When a regular Si-Si bond with added H and OH near the interface of SiO2 on Si(001) (model 3) (1.6 Å into the Si from interface 1) is calculated with r²SCAN (remark: one site in one model; shallow levels aren't counted; a lower structure may be missing; its depth differs with its charge), the stable charge across the gap of Si is 0.00 e.